First-principles data

orthorhombic VCr₂GaB₄ (Pmmm) / SevenNet-l3i5 (machine-learned potential) / energy of formation: -0.52 eV/atom
Ce4Pt3Au (Pmm2) / GGA-PBEsol / energy of formation: -0.85 eV/atom
NbMo3S8 (Imm2) / r2SCAN-L (remark: doubtful: it includes the strain energy of another functional's geometry) / energy of formation: -1.03 eV/atom
rhombohedral MgPd₄O₈ (R3̄m) / MACE-MPA-0 (machine-learned potential) / energy of formation: -0.79 eV/atom
monoclinic CdZnSeTe (Cc) / GGA-PBEsol / energy of formation: -0.49 eV/atom
hexagonal Ti₂CrRuN₄ (P6̄m2) / GGA-PBEsol / energy of formation: -0.80 eV/atom
triclinic AlSe₂ (P1) / r2SCAN+D3(BJ) / energy of formation: -0.73 eV/atom
tetragonal NbNi₂Si₂ (I4/mmm) / DFT-LDA (remark: doubtful: it includes the strain energy of another functional's geometry) / energy of formation: -0.65 eV/atom
monoclinic Nb₂MoTe₆ (C2/m) / DFT-LDA (remark: doubtful: it includes the strain energy of another functional's geometry) / energy of formation: -0.34 eV/atom
monoclinic Au₂HgSnSSe₃ (Cm) / PET-OMAD-S (machine-learned potential) / energy of formation: -0.10 eV/atom
monoclinic Sn₂GeTe₃ (C2/c) / GGA-PBEsol / energy of formation: -0.21 eV/atom
NbSbTe (P4/nmm) / GGA-PBEsol / energy of formation: -0.03 eV/atom